Simulation summary

Formula, Case, Theory, Remark, Result
Si solute atom at a CSL interface of Cu(111) and Ti(0001), "most stable site, one solute atom per 0.66 nm², matched at 4:3 surface cells, rotated by 30°, Ti strained by -0.6% and -0.6%", r2SCAN, "an idealized interface, with no sites tried inside the Ti", minimum Si-Cu distance from the solute 2.38 Å; minimum Si-Ti distance from the solute 2.75 Å; V_Vor(Si solute) 12.0 Å3
Si at the Σ19 (331)[1-10] symmetric tilt grain boundary in fcc Cu, "most stable site, one solute atom per 1.11 nm²", r2SCAN, -, minimum Si-Cu distance from the solute 2.39 Å; Bader charge of the Si solute 0.16 e; V_Vor(Si solute) 11.6 Å3